First-principles data

r2SCAN run on C1 Mg1 N2 [R-3m] finished: average linear thermal expansion coefficient at 100 K = 3.6 ppm/°C, average linear thermal expansion coefficient at 200 K = 9.1 ppm/°C, average linear thermal expansion coefficient at 300 K = 11.2 ppm/°C, average linear thermal expansion coefficient at 400 K = 12.1 ppm/°C, average linear thermal expansion coefficient at 500 K = 12.6 ppm/°C, average linear thermal expansion coefficient at 700 K = 13.2 ppm/°C
r2SCAN run on Ge1 Si7 Ti4 [I2₁2₁2₁] finished: average linear thermal expansion coefficient at 100 K = 4.0 ppm/°C, average linear thermal expansion coefficient at 200 K = 8.3 ppm/°C, average linear thermal expansion coefficient at 300 K = 9.8 ppm/°C, average linear thermal expansion coefficient at 400 K = 10.5 ppm/°C, average linear thermal expansion coefficient at 500 K = 10.8 ppm/°C, average linear thermal expansion coefficient at 700 K = 11.1 ppm/°C
r2SCAN run on tetragonal GeO₂ finished: average linear thermal expansion coefficient at 100 K = 1.4 ppm/°C, average linear thermal expansion coefficient at 200 K = 3.8 ppm/°C, average linear thermal expansion coefficient at 300 K = 5.3 ppm/°C, average linear thermal expansion coefficient at 400 K = 6.2 ppm/°C, average linear thermal expansion coefficient at 500 K = 6.8 ppm/°C, average linear thermal expansion coefficient at 700 K = 7.3 ppm/°C; vs expt.: linear thermal expansion coefficient = 4.51 10⁻⁶/K (tetragonal, 300 K, directional average)
r2SCAN run on corundum-type Ga₂O₃ finished: average linear thermal expansion coefficient at 1000 K = 9.2 ppm/°C, average linear thermal expansion coefficient at 1300 K = 9.3 ppm/°C
r2SCAN run on Hg1 O4 Zn3 [Pmn2₁] finished: average linear thermal expansion coefficient at 1300 K = 5.5 ppm/°C
r2SCAN run on L12 TaIr₃ finished: average linear thermal expansion coefficient at 1000 K = 6.4 ppm/°C, average linear thermal expansion coefficient at 1300 K = 6.4 ppm/°C
r2SCAN run on Ge3 O8 Si1 [P3₂21] finished: average linear thermal expansion coefficient at 1000 K = 9.9 ppm/°C, average linear thermal expansion coefficient at 1300 K = 10.0 ppm/°C
r2SCAN run on Al5 C3 N1 [P6₃/mmc] finished: average linear thermal expansion coefficient at 1000 K = 9.2 ppm/°C
r2SCAN run on eta-carbide W₆Co₆C finished: average linear thermal expansion coefficient at 100 K = 4.7 ppm/°C, average linear thermal expansion coefficient at 200 K = 6.8 ppm/°C, average linear thermal expansion coefficient at 300 K = 7.4 ppm/°C, average linear thermal expansion coefficient at 400 K = 7.7 ppm/°C, average linear thermal expansion coefficient at 500 K = 7.8 ppm/°C, average linear thermal expansion coefficient at 700 K = 8.0 ppm/°C
r²SCAN+rVV10 run on chalcopyrite AgGaTe₂ finished: average linear thermal expansion coefficient at 1000 K = 7.8 ppm/°C, average linear thermal expansion coefficient at 1300 K = 7.8 ppm/°C
r2SCAN run on GSO (Gd₂SiO₅) finished: average linear thermal expansion coefficient at 100 K = 4.9 ppm/°C, average linear thermal expansion coefficient at 200 K = 7.4 ppm/°C, average linear thermal expansion coefficient at 300 K = 8.5 ppm/°C, average linear thermal expansion coefficient at 400 K = 9.0 ppm/°C, average linear thermal expansion coefficient at 500 K = 9.4 ppm/°C, average linear thermal expansion coefficient at 700 K = 9.7 ppm/°C
r2SCAN run on Zr3AlN [Cmcm] finished: average linear thermal expansion coefficient at 100 K = 3.4 ppm/°C, average linear thermal expansion coefficient at 200 K = 5.8 ppm/°C, average linear thermal expansion coefficient at 300 K = 6.7 ppm/°C, average linear thermal expansion coefficient at 400 K = 7.2 ppm/°C, average linear thermal expansion coefficient at 500 K = 7.4 ppm/°C, average linear thermal expansion coefficient at 700 K = 7.5 ppm/°C
r2SCAN run on Al1 In3 P4 [P-43m] finished: average linear thermal expansion coefficient at 100 K = 1.0 ppm/°C, average linear thermal expansion coefficient at 200 K = 3.5 ppm/°C, average linear thermal expansion coefficient at 300 K = 4.6 ppm/°C, average linear thermal expansion coefficient at 400 K = 5.0 ppm/°C, average linear thermal expansion coefficient at 500 K = 5.3 ppm/°C, average linear thermal expansion coefficient at 700 K = 5.5 ppm/°C
r2SCAN run on beta-Ta [P4₂/mnm] finished: average linear thermal expansion coefficient at 1000 K = 5.5 ppm/°C, average linear thermal expansion coefficient at 1300 K = 5.5 ppm/°C
r2SCAN run on Ba1 Cu2 O3 [Cmmm] finished: average linear thermal expansion coefficient at 100 K = 6.5 ppm/°C, average linear thermal expansion coefficient at 200 K = 10.1 ppm/°C, average linear thermal expansion coefficient at 300 K = 11.5 ppm/°C, average linear thermal expansion coefficient at 400 K = 12.2 ppm/°C, average linear thermal expansion coefficient at 500 K = 12.5 ppm/°C, average linear thermal expansion coefficient at 700 K = 12.9 ppm/°C
r2SCAN run on B4 Mg1 [Pnma] finished: average linear thermal expansion coefficient at 100 K = 1.8 ppm/°C, average linear thermal expansion coefficient at 200 K = 3.9 ppm/°C, average linear thermal expansion coefficient at 300 K = 5.7 ppm/°C, average linear thermal expansion coefficient at 400 K = 7.0 ppm/°C, average linear thermal expansion coefficient at 500 K = 7.8 ppm/°C, average linear thermal expansion coefficient at 700 K = 8.8 ppm/°C
r2SCAN run on AlB2-type NbB₂ [P6/mmm] finished: average linear thermal expansion coefficient at 100 K = 2.4 ppm/°C, average linear thermal expansion coefficient at 200 K = 4.8 ppm/°C, average linear thermal expansion coefficient at 300 K = 6.4 ppm/°C, average linear thermal expansion coefficient at 400 K = 7.3 ppm/°C, average linear thermal expansion coefficient at 500 K = 7.8 ppm/°C, average linear thermal expansion coefficient at 700 K = 8.4 ppm/°C; vs expt.: linear thermal expansion coefficient = 8 10⁻⁶/K
r2SCAN run on thiospinel CoRh₂S₄ [Fd-3m] finished: average linear thermal expansion coefficient at 100 K = 2.1 ppm/°C, average linear thermal expansion coefficient at 200 K = 4.7 ppm/°C, average linear thermal expansion coefficient at 300 K = 5.7 ppm/°C, average linear thermal expansion coefficient at 400 K = 6.1 ppm/°C, average linear thermal expansion coefficient at 500 K = 6.3 ppm/°C, average linear thermal expansion coefficient at 700 K = 6.5 ppm/°C
r2SCAN run on chalcopyrite CuAlS2 [I-42d] finished: average linear thermal expansion coefficient at 100 K = 3.5 ppm/°C, average linear thermal expansion coefficient at 200 K = 6.9 ppm/°C, average linear thermal expansion coefficient at 300 K = 8.3 ppm/°C, average linear thermal expansion coefficient at 400 K = 8.9 ppm/°C, average linear thermal expansion coefficient at 500 K = 9.2 ppm/°C, average linear thermal expansion coefficient at 700 K = 9.5 ppm/°C
r2SCAN run on L12 Pd₃Sn [Pm-3m] finished: average linear thermal expansion coefficient at 1000 K = 14.8 ppm/°C
r2SCAN run on Ag1 Ga1 S3 Zn1 [Cm] finished: average linear thermal expansion coefficient at 100 K = 2.9 ppm/°C, average linear thermal expansion coefficient at 200 K = 6.3 ppm/°C, average linear thermal expansion coefficient at 300 K = 7.5 ppm/°C, average linear thermal expansion coefficient at 400 K = 7.9 ppm/°C, average linear thermal expansion coefficient at 500 K = 8.2 ppm/°C, average linear thermal expansion coefficient at 700 K = 8.4 ppm/°C
r2SCAN run on L12 ScRh₃ finished: average linear thermal expansion coefficient at 100 K = 6.5 ppm/°C, average linear thermal expansion coefficient at 200 K = 9.1 ppm/°C, average linear thermal expansion coefficient at 300 K = 9.8 ppm/°C, average linear thermal expansion coefficient at 400 K = 10.0 ppm/°C, average linear thermal expansion coefficient at 500 K = 10.2 ppm/°C, average linear thermal expansion coefficient at 700 K = 10.4 ppm/°C
r2SCAN run on Bi2 O12 S3 [C2/c] finished: average linear thermal expansion coefficient at 100 K = 10.4 ppm/°C, average linear thermal expansion coefficient at 200 K = 12.8 ppm/°C, average linear thermal expansion coefficient at 300 K = 13.8 ppm/°C, average linear thermal expansion coefficient at 400 K = 14.3 ppm/°C, average linear thermal expansion coefficient at 500 K = 14.6 ppm/°C
r²SCAN+rVV10 run on chalcopyrite Ga₂SbAs finished: average linear thermal expansion coefficient at 100 K = 3.0 ppm/°C, average linear thermal expansion coefficient at 200 K = 5.6 ppm/°C, average linear thermal expansion coefficient at 300 K = 6.3 ppm/°C, average linear thermal expansion coefficient at 400 K = 6.6 ppm/°C, average linear thermal expansion coefficient at 500 K = 6.7 ppm/°C, average linear thermal expansion coefficient at 700 K = 6.8 ppm/°C